DFT results

orthorhombic Al4GaP4As (Imm2, No. 44) by PET-OMat-S (machine-learned potential) (remark: without LO-TO splitting) → highest phonon wavenumber at q = 0 (without LO–TO splitting) 455 cm-1
1T-NbSe2 (P-3m1, No. 164), +1.8% shear strain between [11-20] and [0001] by rVV10 → mean NN distance 2.639 Å, d_min(Se–first shell) 2.639 Å, first-shell Se bond distance (max.) 2.642 Å
rhombohedral Ca3Nb2O8 (R-3m, No. 166) by vdW-DF2 → computed smallest direct gap 4.070 eV
tetragonal Na2LiTaS4 (P-42m, No. 111), +2% uniaxial strain along [100], other dimensions held by DFT-PBEsol → lowest zone-center optical phonon frequency (negative if imaginary) 45.32 cm-1
Fr2MoAgI6 (Fm-3m) by DFT-HSE06 (remark: without LO-TO splitting) → highest phonon wavenumber at q = 0 (without LO–TO splitting) 173 cm-1
tetragonal PdAl4Si (I41/amd, No. 141) by SevenNet-0 (machine-learned potential) → Hill shear modulus 19.80 GPa, E_VRH 55.70 GPa, elastic stiffness coefficient c11 115.5 GPa, elastic stiffness coefficient c12 91.67 GPa, elastic stiffness coefficient c13 89.38 GPa, elastic stiffness coefficient c33 124.0 GPa
cubic AgCu (Pm-3m, No. 221) by DFT-r2SCAN → DOS near EF (about ±0.2 eV) 0.298 states/eV per atom
tetragonal MgLaPd2Ga (I-4m2, No. 119) by TM → DOS near EF (about ±0.2 eV) 0.577 states/eV per atom
SrRuRhSi2 (I-4m2) by PET-OMat-S (machine-learned potential) → elastic stiffness coefficient c44 66.01 GPa, polycrystalline Poisson's ratio ν (Hill average) 0.187, vL (polycrystal) 5.227 km s⁻¹, aggregate shear-wave velocity VS 3.243 km s⁻¹, elastic-constant Debye temperature TD 403.9 K
trigonal YHgO6I (P312, No. 149) by MS1 → computed smallest direct gap 1.923 eV
monoclinic Ba3Sr3As2PBr3 (Cm, No. 8) by PET-MAD-S 1.6 (machine-learned potential) → Hill shear modulus 17.11 GPa, E_VRH 42.74 GPa, Γ-point frequency of the computational cell's topmost phonon branch 217.6 cm-1, alloy formation enthalpy from the R3m parent compounds BaSrPBr and BaSrAsBr 0.772 meV per atom, polycrystalline Poisson's ratio ν (Hill average) 0.249, vL (polycrystal) 3.464 km s⁻¹
hexagonal Ni3Sn (P63/mmc, No. 194), -1.6% biaxial strain in the (10-10) plane by r2SCAN+rVV10 → DOS near EF (about ±0.2 eV) 0.549 states/eV per atom, strain energy Es 7.174 meV per atom, average of the two in-plane principal stresses (tension taken as positive) -5.887 GPa
tetragonal WPd2Ag (P4/mmm, No. 123), -0.75% biaxial strain in the (001) plane by TPSS → DOS near EF (about ±0.2 eV) 0.495 states/eV per atom, average Fermi velocity 5.430 10⁵ m/s
Pd10ZnAg (C2/m) by r2SCAN+SOC → DOS near EF (about ±0.4 eV) 1.199 states/eV per atom
Pb2Ge2S3Se (R-3m), on the lattice of Pb2Sn2S3Se by DFT-r2SCAN → mean NN distance 2.944 Å, average nearest-neighbor distance at the 6-coordinate Ge site 2.903 Å
trigonal Sr3YAl8 (P3m1, No. 156) by PET-OMat-S (machine-learned potential) → bulk elastic modulus 54 GPa
orthorhombic Cd2Mg2STe3 (Pmm2, No. 25) by DFT-PBEsol → atomic volume 30.9 A^3/atom
CCl4 (I-42m) by HSE06+D3 (remark: without LO-TO splitting) → highest phonon wavenumber at q = 0 (without LO–TO splitting) 769 cm-1
monoclinic BaSn2O3 (C2/c, No. 15) by DFT-r2SCAN → atomic volume 20.9 A^3/atom
Ag2SiSn (P4/mmm) by DFT-HSE06 → computed band gap Eg 0.00 eV
triclinic ZnGa2STe2Se (P1, No. 1), +1.6% biaxial strain in the (100) plane by DFT-r2SCAN → computed smallest direct gap 1.351 eV
rhombohedral CdAl4As4Se (R3m, No. 160) by DFT-r2SCAN → ρ 4.171 g/cm3, mean NN distance 2.465 Å, a 4.050 Å, cell parameter along the c axis 50.36 Å, average nearest-neighbor distance at the 4-coordinate Se site 2.585 Å
monoclinic ZrTiTe4 (C2/m, No. 12), +1.2% uniaxial strain along [100] by HSE06+D3(BJ) → DOS near EF (about ±0.2 eV) 0.224 states/eV per atom
BaCa3O4 (P4/mmm) by DFT-PBEsol (remark: without LO-TO splitting) → highest phonon wavenumber at q = 0 (without LO–TO splitting) 498 cm-1